Computed values

Task: estimate the DFT-r2SCAN result for Sn_{Hf}-Li_{i} in m-hafnium dioxide (in the q = -1 charge state) (remark: such values missed their lab check).
Answer: initial-state O 1s core-level binding-energy shift relative to the perfect crystal (single atom 1.9 Å from the defect center, lower value of the 2 inequivalent sites at that distance) -0.61 eV, initial-state chemical shift of the oxygen 1s binding energy, referenced to the perfect lattice, for the atom with the higher value of 2 distinct kinds lying 1.9 Å from the centre of the defect -0.54 eV, initial-state O 1s core-level shift ΔE_B with respect to the perfect crystal for the atom at 2.2 Å from the defect centre -0.61 eV, initial-state O 1s core-level shift ΔE_B with respect to the perfect crystal for the atom at 2.4 Å from the defect centre -0.51 eV, initial-state O 1s core-level shift ΔE_B with respect to the perfect crystal for the atom at 2.6 Å from the defect centre -0.11 eV and initial-state O 1s core-level shift ΔE_B with respect to the perfect crystal for the atom at 2.8 Å from the defect centre -0.41 eV

Task: estimate the r²SCAN+rVV10 result for a polar Pca2_1 HfO2(001) slab between the (110) faces of two molybdenum electrodes shorted together (8 cation planes thick, bcc Mo strained to fit the film, abrupt single-domain model, polarization counted from cubic fluorite, with 1/2 N added for each outermost cation at its top interface, polarized toward the top interface, at the interface that the polarization points toward) (remark: not checked against measurements).
Answer: height of the first electrode layer above the film's outermost cations 2.64 Å, first-layer buckling of the electrode 0.43 Å, QTAIM charge per unit area on the closer half of the electrode 4.52 e/nm², average net Bader charge of the outermost N in the film -1.43 e, average net Bader charge of the outermost O in the film -1.25 e and Δz_max of the film's N beyond its outermost cations 1.45 Å

Q: What does HSE06 on r²SCAN geometries give for an O atom (bonded to 2 Ga and 1 Zn; 4.00 Å from the defect) at an O vacancy (charge +2; the missing O was bonded to 2 In and 2 Zn; nearest metals Zn at 2.1 Å, In at 2.3 Å, In at 2.3 Å, Zn at 2.4 Å and Zn at 3.5 Å) in amorphous phase of In-Ga-Zn-O with 2:1:3 cation stoichiometry (remark: such values missed their lab check; a learned potential made the glass)?
A: The oxygen-17 quadrupolar coupling C_Q is 5.11 MHz.

Q: What does r²SCAN+rVV10 give for a ferroelectric Pca2_1 Hf0.5Zr0.5O2(001) film sandwiched between N-terminated HfN(111) electrodes under short-circuit conditions (t_FE = 8 cation layers, ordered cations, B1-HfN strained to the FE lattice, abrupt monodomain model, P vs. cubic fluorite) (remark: the same calculation in HSE06 missed its lab check; the electrode is strained by up to 5.3%; an electrode reconstructed; sensitive to spin)?
A: The electron SBH at the interface on the tail side of the polarization vector is 1.30 eV, the conduction-band offset from the electrode Fermi level (P toward the interface) is 0.55 eV, the p-type Schottky barrier with polarisation pointing away from the interface is 3.27 eV and the hole barrier height for polarization directed toward the interface is 4.02 eV.